Simulation summary

Task: estimate the r²SCAN on a learned potential's geometries result for a single C atom inserted into amorphous Ti42C17N41 (average over simulation cells) (remark: an unconverged hop may be higher; one hop may have a higher saddle; exchange with the host's own atoms wasn't searched, and may be easier; a learned potential made the glass).
Answer: mean hop length along the easiest endless path 1.0 Å

Task: estimate the r²SCAN on a learned potential's geometries result for a single F atom inserted into amorphous Ru70Ta30 (average over simulation cells) (remark: an unconverged hop may be higher; a learned potential made the glass).
Answer: mean hop length along the easiest endless path 1.6 Å